Li2CoP2O7 (C2/c, No. 15)
functional: HSE
calculated lowest direct bandgap: 4.76 eV

Zr6Co2Cu (Immm, No. 71)
functional: r²SCAN
shortest Zr–Co distance: 2.52 Å
shortest Zr–Cu distance: 2.77 Å

MnCrGeF6 (Cc, No. 9)
functional: r2SCAN+U
C11: 32.1 GPa
C12: 13.2 GPa
C13: 11.1 GPa
C22: 28.6 GPa
C23: 4.2 GPa
C33: 22.0 GPa

TiNbMnCo (P4mm, No. 99)
functional: r²SCAN
resistivity–mean free path product along the worst axis: 12.3 ×10⁻¹⁶ Ω m²
degree of spin polarization of the current: 19 %

Sr8AsP5 (I-4)
functional: r2SCAN+rVV10
electric field gradient (EFG) V_zz at arsenic nuclei: 3.26 ×10²¹ V/m²
quadrupole asymmetry parameter for arsenic: 0.00
As NQCC (absolute value): 24.5 MHz
maximum arsenic nuclear quadrupole resonance (NQR) frequency: 12.3 MHz

Cs3K2IrO6 (C2/m, No. 12)
functional: r²SCAN
magnetic moment per atom: 0.17 Bohr magnetons per atom

GaPO2S2 (P1, No. 1)
functional: HSE
calculated lowest direct bandgap: 4.74 eV
calculated band-gap energy (incl. SOC): 4.31 eV

Li3CmSe3 (R-3, No. 148)
functional: HSE
calculated energy band gap: 3.45 eV